## In$_{2}$C$_{3}$ [C2/m]
r²SCAN results
atomic volume: 16.0 Å3/atom

## ScTa2Ga4 [I4/mmm]
HSE results
calculated band gap E$_{g}$: 0.00 eV

## Mg$_{2}$PbSe$_{2}$S [C2/m]
GGA-PBEsol results
largest normal-mode wavenumber at the simulation cell's Brillouin-zone center: 306.3 1/cm
excess enthalpy over a mechanical mixture of P$\bar{3}$m1 Mg$_{2}$PbS$_{3}$ and P$\bar{3}$m1 Mg$_{2}$PbSe$_{3}$: 3.209 meV atom⁻¹

## Sc$_{2}$GaAl$_{3}$ [Pmm2]
r²SCAN+SOC results
remark: doubtful: it includes the strain energy of another functional's geometry
ΔH$_{f}$: -0.55 eV per atom

## CuAgMnSbS$_{4}$ [I$\bar{4}$]
LDA results
remark: doubtful: it includes the strain energy of another functional's geometry
excess enthalpy over a mechanical mixture of I$\bar{4}$2m Cu$_{2}$MnSbS$_{4}$ and I$\bar{4}$2m Ag$_{2}$MnSbS$_{4}$: -6.515 meV atom⁻¹

## rocksalt columbium carbide [Fm$\bar{3}$m]
r²SCAN results
average DOS within approximately ±0.4 eV of the Fermi level: 0.352 states/eV per atom

## ZrCu$_{3}$NiGa [R3m]
PET-OMat-S (machine-learned potential) results
atomic volume: 13.8 Å3/atom

## CuCd [Pnma]
HSE results
calculated band gap E$_{g}$: 0.00 eV